Computed values

formula  system  method  remark  segregation energy ΔE_seg from a bulk Ir substitutional site (negative if bound) [eV]
Mg at the fcc Ir Σ7 (321)[-111] symmetric tilt GB  solute on the Ir site 1.4 Å away from the interface plane, boundary area of 0.83 nm² per solute atom  r²SCAN  this method missed its lab check  0.08